We ran r²SCAN on B2La3N4 (space group #71) and found that its N 2p electron count per atom (filled states) is 3.9 and its band center ε_2p − E_F of occupied N states is -3.54 eV.
When Al2Ge2Sr (space group #62) is calculated with r²SCAN, the volume per atom is 23 A^3/atom.